formula, case, functional, remark, free-energy change for forming the sixth intermediate (adduct) from the separated reactants at 25 °C [kJ/mol], "Gibbs energy of the seventh transition state relative to the separated reactants (Si-N breaks, 25 °C) [kJ/mol]", Gibbs energy ΔG of the post-reactive complex relative to the reactants at infinite separation (25 °C) [kJ/mol]
aqueous cleavage of the Si-N bond of Si(NH2)2F-NHSiH3 (a cluster model of silicon nitride) by water (helped by NH4⁺), "3 extra explicit H2O, [etchant] = 1 M, associative pathway", PBE0-D3(BJ)/SMD//B3LYP-D4, this method missed its lab check, -42.7, -21.0, -61.8
the aqueous cleavage of the Si-N bond of Si(NH2)3-N(SiH3)2 (a cluster model of silicon nitride) by water (helped by HF), "3 further explicit waters, etchant at 1 mol/L, associative path", ωB97M-V/C-PCM//B3LYP-D4, this method missed its lab check, 2.7, 10.8, -71.0